Calculated properties

At the r2SCAN with semicore states level, a Ga atom (bonded to 4 O at 1.84 to 1.91 Å) in amorphous GaZnO_x (Ga/Zn = 1/2) (quenched, defect-free, sample ID 6) (remark: such values missed their lab check; a learned potential made the glass) shows a ⁷¹Ga quadrupole coupling constant (C_Q) of 16.2 MHz.

According to r2SCAN with semicore states, a Zn atom (bonded to 5 O at 1.98 to 2.49 Å) in amorphous InZnO_x (In/Zn = 5/1) (quenched, defect-free, sample ID 7) (remark: such values missed their lab check; a learned potential made the glass) has a ⁶⁷Zn quadrupolar coupling constant C_Q of -17.4 MHz.

According to r2SCAN with HSE06 band edges, a Sb-on-Mg substitution in MgZnO2 (space group #26) (chemically ordered alloy, growth conditions giving the lowest formation energy, Δμ(Sb) = 0 eV, Δμ(Mg) = -3.47 eV with respect to elemental Sb and Mg) (remark: the host itself is unstable; the chemical potentials are unsure; not checked against measurements) has an E_form at the VBM (q = +1) of -1.18 eV and a defect formation energy with EF halfway between the VBM and CBM of 0.75 eV.

At the r²SCAN level, an O atom (of a hydroxyl; neighbours Ga at 1.83 Å (which has 4 O), In at 2.15 Å (6 O); H at 1.043 Å; 1.04 Å from the defect) at interstitial H (charge -1; as a hydroxyl; nearest metals Ga at 2.4 Å, Ga at 2.5 Å, In at 2.6 Å, Ga at 2.8 Å and In at 3.2 Å) in In-Ga-Zn oxide (amorphous, 2:3:1 metal atomic ratio) (remark: not checked against measurements; a learned potential made the glass; the structure isn't a minimum in HSE06; metals trap two of the electrons, and in HSE06 such forms are almost never as stable as charge +1; without the cell's charged background, about 0.2 eV higher per unit of positive charge; with the core hole its sign may differ) shows an initial-state O 1s core-level shift (CLS) from the mean O binding energy in the defect-free film of 0.09 eV and a defect-induced initial-state shift in the O 1s binding energy of the same atom of 1.19 eV.

According to r2SCAN+rVV10//rev-vdW-DF2, the reaction NbBr5* → NbBr4* + Br* on Si-terminated NbSi2(10-12) precovered with 6.5 CH3 per nm² (surface cell area 1.53 nm²) (remark: the same calculation in rev-vdW-DF2 missed its lab check on clean surfaces' barriers; the barrier may be far too high, as the path may not begin at the reactant's lowest pose; the surface itself rearranges; the layer rearranges into a higher form than its reference, and a lower one may exist; may include a further rebuilding of the surface; only an estimate, as no saddle converged; it binds differently on the clean surface) has a transition-state energy relative to that on the clean surface, both referenced to the gas phase of 2.57 eV.

According to transition-state theory with Eckart tunneling on r2SCAN-D4//ωB97X-D3(BJ), the gas-phase insertion MoH2(EtCp)2 + SiH2 → MoH(EtCp)2(SiH3) (remark: the same calculation in ωB97M-V missed its lab check on rates; in ωB97M-V at 300 °C it's limited by collisions, so only an upper bound; overstated, as the saddle lies below the reactants; may be far slower at low pressure) has a log10(k∞/cm³ molecule⁻¹ s⁻¹) at 100 °C of -9.4, a log10(k∞/cm³ molecule⁻¹ s⁻¹) at 200 °C of -9.3, a log10(k∞/cm³ molecule⁻¹ s⁻¹) at 300 °C of -9.3 and a log10(k∞/cm³ molecule⁻¹ s⁻¹) at 400 °C of -9.2.

At the DD-PBE0 on HSE06 geometries level, a vanadium-on-Si substitution paired with F in an interstitial position in 4H-silicon carbide (space group #186) (4H polytype, charge +1, spin 1/2, on the quasi-cubic site of Si, about C1 symmetry, nucleus: V with 1 F at 1.85 Å, 4 C at 1.91 to 2.14 Å and 3 Si at 2.52 to 2.57 Å, part of the defect and with the most spin) shows an atomic spin population (Voronoi partitioning) of 0.907 electrons.

At the HSE06 on r2SCAN geometries level, an O atom (bonded to 3 Ga; 3.93 Å from the defect) at interstitial H (charge -1; as H on metal; nearest metals Ga at 1.5 Å, Ga at 2.5 Å, Ga at 2.8 Å, Ga at 2.9 Å and Ga at 2.9 Å) in amorphous GaZnO_x (Ga/Zn = 5/1) (remark: such values missed their lab check; a learned potential made the glass; usually not the lowest form at this charge; includes a lasting rearrangement of the glass) shows a ¹⁷O QCC (C_Q) of 5.51 MHz.

According to HSE, a Be-on-Zr substitution in HZO (space group #4) (chemically ordered alloy) (remark: a further charge may be stable) has a highest stable charge state of 3 e and a lower limit of the stable charge states of -2 e.

At the binary-encounter-Bethe (BEB) theory on G0W0 levels//ωB97X-D3(BJ) level, gaseous SiMe3(nPr) (name: trimethyl(propyl)silane) (remark: not checked against measurements) shows a total electron impact ionisation cross-section at 100 eV of 21.4 Å², a total electron impact ionisation cross-section at 200 eV of 16.6 Å², a total electron impact ionisation cross-section at 500 eV of 9.52 Å² and a total electron impact ionisation cross-section at 1000 eV of 5.72 Å².

At the LAK on r2SCAN geometries level, InP (space group F-43m) doped with 6.1×10²⁰ cm⁻³ Mn occupying 3.12% of the In sublattice (neutral dopants in periodic images, cell of undoped host at r2SCAN+rVV10, -43m, no SOC) (remark: not checked against measurements) shows a ⟨E⟩ of the spin-majority Mn d level in the valence band w.r.t. the valence band top of -0.19 eV, a bottom of the majority-spin Mn d level in the valence band (above the valence band edge) of -0.35 eV, an upper bound of the majority-spin Mn d resonance in the valence band relative to the VBM of -0.01 eV, a Mn d level filling (majority spin, valence band) of 93 % and a share on Mn of the majority-spin Mn d level in the valence band of 29 %.

According to HSE06 ΔSCF, a Si atom (bonded to 1 Cl at 2.14 Å and 3 Si at 2.31 to 2.41 Å; bonded to the added Cl; 1.0 Å into the Si from the interface) at a Si dangling bond (backed by three Si) with added Cl (charge 0; at the interface) in a stack of HfO2-covered Si(001) (remark: atoms' shifts narrowly missed their lab check; one small model of the interface; the frozen core made Si's shifts 12% too large in test molecules) has a Si 2p binding energy shift with respect to the same atom without the defect of 0.45 eV.

According to PBE0-D3(BJ)/SMD//B3LYP-D4, the breaking of the Hf-O bond by HF(aq) in hafnium silicate modeled as the cluster HfF3-OSi(OH)3 (3 additional explicit water molecules, 1 M etchant, pathway in which the metal first binds the incoming group) (remark: this method missed its lab check; in ωB97M-V/SMD it lies below a neighboring minimum, so is no barrier from that side; includes the metal's uptake of water; the metal may hold too few waters; forms with a further bridge, which can be much lower, were left out) has a G(TS2) − G(separated reactants) for H transfer at 25 °C of -75.4 kJ mol⁻¹.

At the DFT-LDA level, a 6-layer WS2 film with layer sequence AbA CaC AbA BcB AbA BcB (stacking notation starts at the bottom, capitals mark anions) (remark: not checked against measurements) shows a V_2 − V_1 (mean electrostatic potential at each layer's atoms, layers numbered from the bottom) of 90.9 mV, a V_3 − V_2 (mean electrostatic potential at each layer's atoms, layers numbered from the bottom) of -78.2 mV, a V_4 − V_3 (mean electrostatic potential at each layer's atoms, layers numbered from the bottom) of -77.2 mV, a V_5 − V_4 (mean electrostatic potential at each layer's atoms, layers numbered from the bottom) of 77.0 mV and a V_6 − V_5 (mean electrostatic potential at each layer's atoms, layers numbered from the bottom) of -90.9 mV.

At the LC-ωPBE-D3(BJ)/SMD//B3LYP-D4 level, Si-N bond breaking in silicon nitride (modeled by the cluster Si(OH)2F-NHSiH3) by an aqueous etchant of HF plus HCl (microsolvated by 3 additional H2O, c(preassociated etchant) = 1 mol/L, associative path) (remark: this method missed its lab check; the change with temperature is unreliable; ωB97M-V's Si-N barriers are far below those from measured etch rates) shows a log10 of the per-bond transition state theory rate in s⁻¹ at 80 °C with 1 M preformed etchant complex of 6.3.

At the HSE06 ΔSCF on r2SCAN geometries level, an Al-on-Zn substitution paired with a Zn vacancy defect in sphalerite (zinc(II) sulfide) (charge -1, atom: S with 3 Zn at 2.26 Å, 2.2 Å from the defect) (remark: such values missed their lab check, which had only other elements) shows a ΔBE(S 2p) vs. defect-free bulk of -1.34 eV.